Computed values

Formula; Symmetry; Case; Functional; ΔE vs. the undeformed cell [meV per atom]; Longitudinal stress in uniaxial tension (+) or compression (−) [GPa]
ordered Cd0.5Zn0.5O; P-4m2; +1.5% uniaxial strain along [100], other dimensions held; DFT-PBEsol; 1.467; 2.510